Computed values

| Formula | Space group | Theory | Remark | Electron effective mass [electron masses] |
|---|---|---|---|---|
| KLi2SeCl | I4mm, no. 107 | DFT (r2SCAN) | - | 0.44 |
| ordered Hg0.25Zn0.75S0.5Se0.5 | Pm, no. 6 | DFT (r2SCAN) | - | 0.13 |
| SrMg5N2Sb2 | I4/mmm, no. 139 | rSCAN | - | 0.12 |
| ordered AlAs0.5Sb0.5 | P3m1, no. 156 | PBEsol+D3 | - | 0.10 |
| ZnAl2O4 (zinc aluminate) | Cmcm, no. 63 | HISS | - | 0.39 |
| La2C2P4ClF | Pm, no. 6 | DFT (r2SCAN) | doubtful: the gap is so narrow that the bands may be inverted | 0.62 |
| Rb2PdCdHgCl8 | Cm, no. 8 | optB86b-vdW | doubtful | 2.55 |
| CsNaPtH2 | R3m, no. 160 | DFT-PBEsol | - | 0.68 |
| Cd2Al2SiGeN6 | P1 | LMBJ | - | 0.33 |
| Bi4SeS3Te2 | Pm | r2SCAN+D3(BJ) | - | 0.18 |
| Li2CdPbBr6 | R3, no. 146 | DFT (LDA) | doubtful | 0.60 |
| ordered HfSeTe0.25S0.75 | P3m1, no. 156 | r2SCAN+D3(BJ) | - | 0.42 |
| Be3HgS3Se | R3m, no. 160 | DFT (r2SCAN) | - | 0.27 |
| CsRbPbBrI3 | Imm2, no. 44 | TASK | - | 0.23 |
| CsAlSe2 | Ama2, no. 40 | r2SCAN+D3(BJ)-ATM | - | 0.33 |
| Zn2SnTeSe3 | Cm, no. 8 | hybrid DFT (HSE06) | doubtful | 0.16 |